DFT results

DFT (PBEsol) predicts that Zr3SnO8 [Immm, #71] has an enthalpy of formation of -3.0 eV/atom. HSE06 hybrid DFT predicts that MoCrAsP3 [Cm, #8] has an enthalpy of formation of -0.2 eV/atom. rVV10 gives a sheet of MnFeS2 [P-4m2] (1 layer) (remark: doubtful) an enthalpy of formation of -0.5 eV/atom. rVV10 gives AuAsO3 [C2/m] (remark: doubtful: it includes the strain energy of another functional's geometry) an enthalpy of formation of -0.8 eV/atom. HSE06 hybrid DFT predicts that TlHgAsS3 [Cmce, #64] (remark: doubtful: it includes the strain energy of another functional's geometry) has an enthalpy of formation of -0.3 eV/atom. PET-OMat-S (machine-learned potential) predicts that MgV2Se4 [C2/m, #12] has an enthalpy of formation of -0.8 eV/atom. MACE-MPA-0 (machine-learned potential) predicts that La3P2S [P-3m1] has an enthalpy of formation of -1.8 eV/atom. r2SCAN+D4 predicts that BiIn2SbTe6 [Pm, #6] has an enthalpy of formation of -0.3 eV/atom. OFR2 predicts that NiZnAs [P4/nmm, #129] (remark: doubtful: it includes the strain energy of another functional's geometry) has an enthalpy of formation of -0.2 eV/atom. rVV10 gives a nanosheet of SnGeBi4Te8 [P2/m, #10] (1 layer) an enthalpy of formation of -0.2 eV/atom. N12 predicts that Nb2CuC [P6_3/mmc, #194] (remark: doubtful: it includes the strain energy of another functional's geometry) has an enthalpy of formation of -0.3 eV/atom. DFT (PBEsol) predicts that Cd3HgSe2S2 [Amm2, #38] has an enthalpy of formation of -0.5 eV/atom. r2SCAN meta-GGA predicts that TiNi2Si6 [P-3m1, #164] has an enthalpy of formation of -0.3 eV/atom. r2SCAN+D3(BJ) gives a nanosheet of Hf2VTe6 [C2/m, #12] (1 layer) an enthalpy of formation of -0.7 eV/atom. SCAN gives IrSbTe [P2_13, #198] (remark: doubtful: it includes the strain energy of another functional's geometry) an enthalpy of formation of -0.5 eV/atom. mBEEF gives Tl2CS3 [C2/c, #15] (remark: doubtful: it includes the strain energy of another functional's geometry) an enthalpy of formation of -0.1 eV/atom. As measured, Tl2CS3 (phase not stated) has a formation enthalpy of -87.9 kJ/mol, or -0.152 eV/atom (298 K).